(diisopropylamino)silane adsorbed on a full inhibitor layer of butanethiol (bound by BuSH → C4H9S* + ½ H2; 5.7 per nm²), less one molecule per cell, on pristine Ru(0001) (1.57 nm² surface unit cell) was studied in optB88-vdW//r2SCAN+rVV10 (remark: not checked against measurements), where its E<sub>ads</sub> of the molecule (negative = bound) equals -0.76 eV.